Calculated properties

Formula, Case, Method, Remark, Result
silicon (100)-(2×1) with a single chlorine on each dimer atom, "etch step (*Ge)2(*SiCl)SiCl + Cl2(g) → (*Ge)2SiCl2 + *SiCl2 (Cl2 breaking the Si-Si dimer bond; Ge in place of two of the site's Si neighbours), 1.18 nm² cell", ωB97M-V//r2SCAN+rVV10, not checked against measurements, "adsorption energy E_ads prior to reaction, with negative values for exothermic adsorption -0.17 eV; E(product) − E(separated reactants) -1.83 eV"
single-silanol-terminated (101) surface of α-cristobalite SiO2 with a hydroxyl density of 4.9 nm⁻², "etch step (*O)2SiF2 + NH3(g) → (*O)SiF2(NH2) + *OH (NH3 breaking the Si-O back bond; once the site has reacted with 1 HF), 1.63 nm² cell", HSE06-D3(BJ)//r2SCAN+rVV10 with a ωB97M-V cluster correction, not checked against measurements, adsorption energy ΔE_ads of the unreacted species (more negative = more strongly bound) -0.68 eV; E(product) − E(separated reactants) 0.27 eV